Ag2In2SiS6 (Cc) was studied in GW (G0W0@r2SCAN), where its calculated direct band gap equals 2.33 eV, its quasiparticle weight at the valence band maximum equals 0.76, its QP renormalization factor Z_CBM equals 0.80, its calculated Eg (with SOC) equals 2.33 eV and its calculated SOC-corrected minimum direct gap equals 2.33 eV. As measured, Ag2In2SiS6 (Cc) has a band gap of 2.41 eV (monoclinic) and an optical gap of 2.06 eV (single crystal, 200 K).
C13H18BrNO2 (P-1) was studied in r2SCAN+rVV10, where its calculated direct band gap equals 3.11 eV.
Co9Se8 (Fm-3m) was studied in HSE06, where its calculated direct band gap equals 0.30 eV.
Within HSE06, RbKZnF4 (I4mm) is found to have a calculated direct band gap of 8.00 eV and a calculated Eg (with SOC) of 6.78 eV.